HSE06-D3(BJ)//r2SCAN+rVV10 run on α-cristobalite SiO2(101) with a single-silanol surface concentration of 4.9 × 10¹⁴ cm⁻², reaction Si-O-H* + InMe3 → Si-O-InMe2* + CH4 (next cycle's ligand exchange; following O-H* + SiCl4 → O-SiCl3* + HCl and then O-SiCl3* + H2O → O-SiCl2(OH)* + HCl and then O-SiCl2(OH)* + H2O → O-SiCl(OH)2* + HCl and then O-SiCl(OH)2* + H2O → O-Si(OH)3* + HCl; the grafted Si is bonded to one O of the surface), 1.63 nm² surface cell finished: post-reaction slab LUMO (vs. vacuum, any volatile product removed) = -1.54 eV